DFT results

At the r2SCAN level, La3Rh2Zn2Si4 (Immm, #71) shows an average volume per atom of 19.9 Å^3/atom.

At the r2SCAN level, Y2Ir3ZnGe4 (P-4m2) shows an average volume per atom of 17.9 Å^3/atom.

At the r2SCAN level, Sc4TaRu5 (P4/mmm, #123) shows an average volume per atom of 16.2 Å^3/atom.

According to r²SCAN+rVV10, C14H14N4O6 (P-1, #2) has a number of electrons in occupied 2p states per N atom of 2.6 and a mean energy of the filled nitrogen 2p states measured from the valence band edge of -5.38 eV.